Computed values

YNbSe4 (P-6m2) was studied in optB88-vdW, where its energy of formation equals -0.98 eV/atom.